First-principles data

Crystal & System & Method & Normal stress at 0% strain [GPa] & Normal stress at 3% strain [GPa] & Normal stress at 6% strain [GPa] & Normal stress at 9% strain [GPa] & Normal stress at 12% strain [GPa] & Normal stress at 12.75% strain [GPa] \\
\hline
Σ3 [1$\bar{1}$0]-axis symmetric tilt grain boundary with (112) boundary plane in fcc Ir & loading along the GB normal at 0 K, no Poisson relaxation, 32-site bicrystal cell, narrowest dimension 2.7 Å, GB separation 13 Å, cutoff 450 eV, strain from clean bicrystal length L$_{0}$, σ > 0 in tension & RPBE & 0.3 & 14.0 & 22.7 & 28.0 & 32.1 & 32.4 \\